DFT results

When a neutral C vacancy (VC) (site 1 of 3) in a sheet of CuB₂C₈N₈ (copper(II) tetracyanoborate) (calculated in a cell of 19 atoms) is calculated with LDA (remark: doubtful), the electron affinity is 7.0 eV. When Zn₅S₂SeTe₂ (112̄0) (R3m) (film thickness 4.0 Å) is calculated with HSE06, the mean distance to the nearest neighbour is 2.379 Å, the distance between the film's outermost nuclei is 2.930 Å and the shortest distance between two atoms is 2.253 Å. When a neutral Ru vacancy in RuFeP4 (P2/m) (24-atom cell, from the pure elements) is calculated with r2SCAN, the formation energy is 4.3 eV. We ran PBEsol on a neutral As vacancy (VAs) in Fr₃Cu₃As₂ (R3̄m) (calculated in a cell of 32 atoms) (remark: doubtful: the moment doesn't fit the electron count, so bands are partly filled on this k-mesh) and found that its net spin moment of the cell is 0.751 μB and its largest spin moment on one atom is 0.038 μB.